Within PBEsol, the band of the C-H stretch of CH2 bonded to C and N (the higher in wavenumber of 2 such; one mode per cell) at the reacting site after the step O-H* + Hf(NEtMe)4 → O-Hf(NEtMe)3* + HNEtMe on silicon (100)-(2×1) surface with one OH group and one hydrogen atom per dimer and the groups lined up on one side of the row (cell covering 1.2 square nanometres) (remark: not checked against measurements; the product may have lower forms; rough, from few k-points) is found to have an infrared intensity (per cell, summed over both in-plane directions) of 15 km/mol.
Within PBEsol, the band of the skeletal bend at N bonded to two C and Hf (mixed with the torsion of CH3 bonded to N; torsion of CH3 bonded to C; one mode per cell) at the reacting site before the step O-H* + O-Hf(NEtMe)3* → (O)2Hf(NEtMe)2* + HNEtMe (earlier: Hf(NEtMe)4 binds at O-H and loses NEtMe as HNEtMe) on amorphous SiO2 with 4.1 OH per nm² (1.5 nm² cell) (remark: not checked against measurements; one small patch, and a learned potential made the glass; less sure, as it couples to atoms that were held; rough, from few k-points) is found to have an infrared intensity (per cell, summed over both in-plane directions) of 110 km/mol.